DFT results

Within DFT (LDA), scandium-doped tetragonal ZrO2 (space group P42/nmc) with Sc on 12.5% of its cation sites and compensating vacancies on 3.12% of its O sites (epitaxially strained to the (111) plane of the polar phase at +2% biaxial strain, in its own lowest-energy orientation, single Zr28Sc4O62 SQS) (remark: the same calculation in r2SCAN+rVV10 missed its lab check; the tetragonal cell is distorted, and is tetragonal only on average) is found to have an excess energy over the monoclinic thin film of -45.5 meV per formula unit.